Computed values

Ti2TaNi3Ge3 (space group Amm2)
functional: PBEsol
cell volume per atom: 13.6 Å³/atom

rock salt PbSe, (001) surface, 9.4 Å thick film
functional: LDA
electron affinity: 3.98 eV
experiment: PbSe (Fm-3m): electron affinity 4.2 eV

osbornite (TiN), (110) surface, 7.4 Å thick film
functional: MACE-MPA-0 (machine-learned potential)
surface energy σ: 2.58 J/m2

perovskite RbMnF3
functional: PBEsol
remark: not the ground state
calculated E_gap: 1.21 eV

NaAlO2 (space group Pna21), (010) surface, 3.5 Å thick film
functional: SCAN
calculated E_gap: 3.05 eV

Ge4AlSi27 (space group P1)
functional: LDA
calculated largest gap near EF: 0.406 eV
calculated energy of the lowest unoccupied state relative to the highest occupied state: 0.000 eV

wurtzite GaP (space group P63mc), (10-10) surface, 16.8 Å thick film
functional: PBE0@PBE
ionization potential (IP): 6.00 eV
experiment: GaP (F-43m): ionisation energy 5.86 eV

Ge2SiN4 (space group P21/m)
functional: r2SCAN
calculated largest gap near EF: 3.427 eV
calculated energy of the lowest unoccupied state relative to the highest occupied state: 3.427 eV

TiAuCu2 (space group P4/mmm), (110) surface, 4.5 Å thick film
functional: BLYP
E_vac − EF: 3.82 eV

CsCl-type CoTi, (110) surface, 12.7 Å thick film
functional: vdW-DF2
electronic density of states near the Fermi level (within about 0.2 eV): 0.864 states/eV per atom
electron spin polarization in an energy window around EF: 32.82 %
largest single-site spin moment (m_max): 0.839 Bohr magnetons

BaSrZrPbO6 (space group F-43m)
functional: PBE
remark: doubtful: it includes the strain energy of another functional's geometry
mixing energy relative to Ba2ZrPbO6 and Sr2ZrPbO6 in the Fm-3m structure: 2.268 meV/atom

2H-WS2 (space group P63/mmc)
functional: LDA
calculated E_gap: 0.93 eV
experiment: band gap 1.35 eV (indirect)